HSE06 on r²SCAN geometries run on a-InZnO (In:Zn = 1:3), Zn atom (bonded to 4 O; 3.78 Å from the defect) at an O vacancy holding one H (charge +1; as H on metal; the missing O was bonded to 1 In and 3 Zn; nearest metals Zn at 2.0 Å, Zn at 2.0 Å, In at 2.4 Å, Zn at 2.4 Å and Zn at 3.2 Å) (remark: such values missed their lab check; a learned potential made the glass) finished: ⁶⁷Zn C_Q = -13.1 MHz
LAK on r²SCAN geometries run on amorphous InGaZnO4 of low density (4.75 g/cm³), Zn atom (bonded to 4 O; to 5 O without the defect; 2.07 Å from the defect) at an O vacancy (charge 0; the missing O was bonded to 1 In, 1 Ga and 2 Zn; nearest metals Zn at 2.1 Å, Ga at 2.2 Å, In at 2.3 Å, Zn at 2.4 Å and Zn at 3.0 Å) (remark: such values missed their lab check; a learned potential made the glass) finished: ⁶⁷Zn C_Q = -19.5 MHz
HSE06 on r²SCAN geometries run on amorphous oxide with a metal composition of In:Ga:Zn = 5:1:3, Zn atom (bonded to 4 O; to 5 O without the defect; 3.71 Å from the defect) at interstitial H (charge -1; as H on metal; nearest metals In at 1.8 Å, Zn at 1.9 Å, In at 2.3 Å, Ga at 2.5 Å and Zn at 3.4 Å) (remark: such values missed their lab check; a learned potential made the glass; usually not the lowest form at this charge) finished: ⁶⁷Zn C_Q = -28.4 MHz
HSE06 on r²SCAN geometries run on a-GaZnO (Ga:Zn = 1:2), Zn atom (bonded to 4 O; 3.92 Å from the defect) at interstitial H (charge -1; as H on metal; nearest metals Ga at 1.5 Å, Zn at 2.2 Å, Zn at 2.3 Å, Zn at 2.9 Å and Zn at 3.4 Å) (remark: such values missed their lab check; a learned potential made the glass; usually not the lowest form at this charge) finished: ⁶⁷Zn C_Q = -13.3 MHz
LAK on r²SCAN geometries run on amorphous oxide with a metal composition of In:Ga:Zn = 1:3:2, Zn atom (bonded to 4 O; to 5 O without the defect; 2.56 Å from the defect) at an O vacancy holding one H (charge +1; as H on metal; the missing O was bonded to 2 In, 1 Ga and 1 Zn; nearest metals In at 2.1 Å, In at 2.2 Å, Ga at 2.2 Å, Zn at 2.6 Å and Zn at 3.6 Å) (remark: such values missed their lab check; a learned potential made the glass) finished: ⁶⁷Zn C_Q = 18.1 MHz
r²SCAN run on amorphous In-Ga-Zn oxide (In:Ga:Zn = 1:3:6), Zn atom (bonded to 4 O; 3.31 Å from the defect) at an O vacancy holding one H (charge +1; as H on metal; the missing O was bonded to 2 Ga and 2 Zn; nearest metals Ga at 1.9 Å, Zn at 2.1 Å, Zn at 2.5 Å, Ga at 3.0 Å and Zn at 3.1 Å) (remark: such values missed their lab check; a learned potential made the glass) finished: ⁶⁷Zn C_Q = 24.9 MHz, quadrupolar asymmetry = 0.65
r²SCAN with semicore states run on a-InZnO (In:Zn = 1:2), Zn atom (bonded to 4 O at 1.95 to 2.02 Å), defect-free quenched configuration #1 (remark: such values missed their lab check; a learned potential made the glass) finished: ⁶⁷Zn C_Q = 16.2 MHz
r²SCAN run on amorphous In-Ga-Zn oxide (In:Ga:Zn = 1:1:4), Zn atom (bonded to 4 O; to 5 O without the defect; 3.47 Å from the defect) at an O vacancy (charge 0; the missing O was bonded to 4 Zn; nearest metals Zn at 1.5 Å, Zn at 1.8 Å, Zn at 1.9 Å, Zn at 2.8 Å and Zn at 3.3 Å) (remark: such values missed their lab check; a learned potential made the glass) finished: ⁶⁷Zn C_Q = 40.2 MHz, quadrupolar asymmetry = 0.56
HSE06 on r²SCAN geometries run on a-GaZnO (Ga:Zn = 1:5), Zn atom (bonded to 4 O; 3.84 Å from the defect) at an O vacancy (charge 0; the missing O was bonded to 4 Zn; nearest metals Zn at 1.6 Å, Zn at 1.7 Å, Zn at 1.7 Å, Zn at 1.9 Å and Zn at 3.7 Å) (remark: such values missed their lab check; a learned potential made the glass) finished: ⁶⁷Zn C_Q = 20.8 MHz
HSE06 on r²SCAN geometries run on amorphous In-Ga-Zn oxide (In:Ga:Zn = 2:1:2), Zn atom (neighbours O at 1.93, 1.95 and 1.98 Å; H at 1.64 Å; nearest metal In at 2.82 Å; 1.64 Å from the defect) at interstitial H (charge -1; as H on metal; nearest metals Zn at 1.6 Å, In at 2.0 Å, Zn at 2.8 Å, Zn at 3.5 Å and Zn at 3.6 Å) (remark: such values missed their lab check; a learned potential made the glass; usually not the lowest form at this charge) finished: ⁶⁷Zn C_Q = -19.0 MHz, quadrupolar asymmetry = 0.80
LAK on r²SCAN geometries run on a-InZnO (In:Zn = 1:1), Zn atom (bonded to 4 O; 3.86 Å from the defect) at an O vacancy (charge 0; the missing O was bonded to 2 In and 1 Zn; nearest metals Zn at 1.7 Å, In at 1.7 Å, In at 2.1 Å, In at 3.2 Å and In at 3.4 Å) (remark: such values missed their lab check; a learned potential made the glass) finished: ⁶⁷Zn C_Q = 32.1 MHz
r²SCAN with semicore states run on amorphous oxide with a metal composition of In:Ga:Zn = 2:1:1, Zn atom (bonded to 3 O at 1.90 to 1.94 Å), defect-free quenched configuration #3 (remark: such values missed their lab check; a learned potential made the glass) finished: ⁶⁷Zn C_Q = 56.5 MHz
LAK on r²SCAN geometries run on amorphous oxide with a metal composition of In:Ga:Zn = 3:1:2, Zn atom (bonded to 4 O; 3.54 Å from the defect) at interstitial H (charge +1; as a hydroxyl; nearest metals In at 2.4 Å, In at 2.6 Å, In at 2.8 Å, In at 2.9 Å and In at 3.4 Å) (remark: such values missed their lab check; a learned potential made the glass) finished: ⁶⁷Zn C_Q = 37.8 MHz
HSE06 on r²SCAN geometries run on a-InZnO (In:Zn = 1:5), Zn atom (bonded to 4 O; 3.34 Å from the defect) at an O vacancy holding one H (charge +1; as H on metal; the missing O was bonded to 1 In and 3 Zn; nearest metals Zn at 1.9 Å, Zn at 2.0 Å, In at 2.4 Å, Zn at 2.8 Å and Zn at 3.1 Å) (remark: such values missed their lab check; a learned potential made the glass) finished: ⁶⁷Zn C_Q = 25.6 MHz
r²SCAN run on amorphous In-Ga-Zn oxide (In:Ga:Zn = 2:2:1), Zn atom (bonded to 4 O at 1.88 to 2.10 Å), defect-free, quenched sample 3 (remark: such values missed their lab check; a learned potential made the glass) finished: ⁶⁷Zn C_Q = -20.6 MHz, quadrupolar asymmetry = 0.86
r²SCAN with semicore states run on amorphous oxide with a metal composition of In:Ga:Zn = 1:1:2, Zn atom (bonded to 4 O at 1.96 to 2.05 Å), defect-free quenched configuration #5 (remark: such values missed their lab check; a learned potential made the glass) finished: ⁶⁷Zn C_Q = 24.5 MHz